Computed values

compound & symmetry & system & theory & remark & result \\
\hline
ordered PbS0.25Se0.5Te0.25 & R3m & - & DSH+SOC & - & calculated widest gap in the density of states around E_F 0.209 eV; calculated ε(lowest unoccupied) − ε(highest occupied) 0.209 eV \\
ZrTaV2Ge2 & P4mm & Ti substituting for Zr, 1 in 4 & r²SCAN & - & energy of substitution 0.34 eV \\
In8Te3Se4S & P3m1 & neutral In vacancy (site 4 of 8), 48-atom cell & HSE06+D3(BJ) & doubtful & net μ_spin per cell 1 μ_B \\
Sr2PtPd3 & R-3m & - & r2SCAN+rVV10 & - & density of states within about 0.4 eV of the Fermi energy 0.423 states/eV per atom \\